DFT results

Crystal	Space group	System	Method	Remark	Result
Na2InGaH4	Amm2	+2.4% uniaxial strain along [001], other dimensions held	r²SCAN	doubtful	orientationally averaged electronic relative permittivity ε$_r$,∞ 6.285; directionally averaged long-wavelength refractive index 2.507
Zn$_3$CdO$_2$SeS	P1	-	GGA-PBEsol	-	average volume per atom 16.7 Å^3/atom
InAl3N3As	Pm	at 8 GPa	HSE06	-	lowest optical phonon frequency at Γ (imaginary shown as negative) 78.75 1/cm
MgHgS$_2$	Cm	-	r²SCAN	-	θ$_D$ from elastic constants 238.3 K